| Crystal | Case | Functional | Remark | Decimal log of the ratio of uptake rates on NiSi(010) and on SiO₂ at 150 °C | Decimal log of the ratio of uptake rates on NiSi(010) and on SiO₂ at 250 °C | Decimal log of the ratio of uptake rates on NiSi(010) and on SiO₂ at 350 °C |
|---|---|---|---|---|---|---|
| bare NiSi(010), in the setting Pnma, whose b is the shortest axis versus amorphous SiO2 with 4.1 OH per nm² | initial uptake of bis(cyclopentadienyl)ruthenium with no inhibitor, precursor pressure at the surface 10 Pa | transition-state theory on rev-vdW-DF2//r2SCAN+rVV10 (no better than guessing on published processes) | this method missed its lab check on sticking probabilities; first steps on ideal surfaces, not a film's selectivity; one patch of a glass that a learned potential made; the slab has a lower form; this approach missed its lab check on selectivity; uptake on NiSi(010) may be too high | 18.1 | 14.6 | 11.8 |